Computed values

DFT-r2SCAN gives rhombohedral K₂RuW₃O₁₂ [R-3m] a nearest neighbours (W–O) of 1.87 Å, a nearest neighbours (Ru–O) of 1.96 Å and a nearest neighbours (K–O) of 2.99 Å.
r²SCAN+U predicts that monoclinic RaMn₂O(PO₄)₂ [C2] has a calculated least direct gap of 1.84 eV and a calculated band gap with spin-orbit coupling of 1.83 eV.